DFT results

A sheet of Sn4Se5S3 in Cm (1 layer) was studied in PBE+D3(BJ) (remark: doubtful), where its ionization energy equals 6.13 eV.